| compound | symmetry | system | functional | remark | result |
|---|---|---|---|---|---|
| MnCoPt | P3m1 | - | MACE-MPA-0 (machine-learned potential) | doubtful; without LO-TO splitting | highest-frequency Γ mode without LO–TO splitting 221 1/cm |
| B1 LaP | - | - | PBE | doubtful | DOS within ~0.2 eV of E_F 0.100 states/eV per atom |
| Al₂RhRu | P4/mmm, tetragonal | ε_[110] = +2%, uniaxial | PBE | - | average volume per atom 13.7 Å3/atom |
| Cd₄S₂TeSe | Amm2, orthorhombic | - | SevenNet-0 (machine-learned potential) | - | G_Hill 12.63 GPa; aggregate Young's modulus Y (VRH) 34.48 GPa; highest zone-center phonon frequency of the computed cell 235.5 1/cm; E − E(Pm order, 46% unlike pairs) 9.731 meV/atom; Poisson's ratio (Voigt–Reuss–Hill average) 0.365; longitudinal sound velocity v_l (polycrystalline) 3.428 km s⁻¹ |
| Mo₂Re₂S₅Se₃ | - | free-standing 2D crystal | PBE | doubtful | VBM depth below vacuum 4.36 eV |
| ZrGeCl₆ | P-31m, trigonal | - | r2SCAN | - | calculated energy band gap 2.70 eV |
| Al₂GaInN₄ | P3m1, trigonal | - | PBE+D3 | - | calculated minimum direct energy gap 1.157 eV |
| CsCl-type NiAl | - | (111)-plane biaxial strain: +3% | WC | - | DOS within ~0.2 eV of E_F 0.442 states/eV per atom; Fermi-surface average of v_F 7.038 10⁵ m/s |
| YGaAl2N4 | P-42m | - | HSE06 | - | calculated minimum direct energy gap 3.792 eV |
| WHf₂C₃ | I4/mmm, tetragonal | - | optB86b-vdW | - | formation enthalpy -0.67 eV atom⁻¹ |
| NbWSi₂ | Pmc2₁, orthorhombic | - | SevenNet-0 (machine-learned potential) | - | B_0 201 GPa |
| MoMg₂C₂F | P-6m2, hexagonal | - | PET-MAD-S 1.6 (machine-learned potential) | - | lowest optical phonon frequency at Γ (imaginary shown as negative) 18.24 1/cm |
| V₂W₂S₇Se | Pm, monoclinic | - | r²SCAN+rVV10 | doubtful: it includes the strain energy of another functional's geometry | formation enthalpy -0.98 eV atom⁻¹ |
| Co₂CuTe₄ | Fd-3m, cubic | - | PBE | - | formation enthalpy -0.18 eV atom⁻¹ |
| ordered MgCl₁.₅Br₀.₅ | P-6m2, hexagonal | - | PBEsol+D3(BJ) | - | calculated minimum direct energy gap 2.719 eV |
| NbBiLi₂O₆ | R3, rhombohedral | ε = +1.5% along [0001], all other strain components zero | GLLB-SC | - | electron effective mass 0.71 m₀ |
| GaCa₃ | Fm-3m, cubic | - | r2SCAN | - | length of lattice vector a 7.856 Å; theoretical density 2.602 g/cm^3; mean distance to the closest neighbouring atom 3.402 Å |
| WTi | Cmmm, orthorhombic | ε_[010] = +3%, uniaxial | r2SCAN | - | average volume per atom 16.2 Å3/atom |
| TaHfSSe₃ | P3m1, trigonal | - | PBE+D3(BJ) | - | single-crystal elastic constant C33 54.43 GPa; single-crystal elastic constant C44 18.24 GPa; Poisson's ratio (Voigt–Reuss–Hill average) 0.203 |
| ZrHf₂N₂ | R-3m, rhombohedral | (10-10)-plane biaxial strain: +1.2% | PET-OMAD-S (machine-learned potential) | - | average volume per atom 14.0 Å3/atom |
| VZr₂Sc | Pmm2, orthorhombic | - | r2SCAN | doubtful: it includes the strain energy of another functional's geometry | formation enthalpy 0.16 eV atom⁻¹ |
| Zr₂BiLiSe₆ | Pmm2, orthorhombic | under 2 GPa | PBEsol | - | average volume per atom 27.3 Å3/atom |
| γ-AgMgSb | - | (001)-plane biaxial strain: +1.2% | PBEsol | - | lowest optical phonon frequency at Γ (imaginary shown as negative) 133.8 1/cm |
| ordered AlAs₀.₅Sb₀.₅ | P-4m2, tetragonal | (001)-plane biaxial strain: -2% | MACE-MPA-0 (machine-learned potential) | - | total energy per atom referenced to zero strain 5.111 meV/atom; ⟨σ_∥⟩ (tension positive) -1.570 GPa |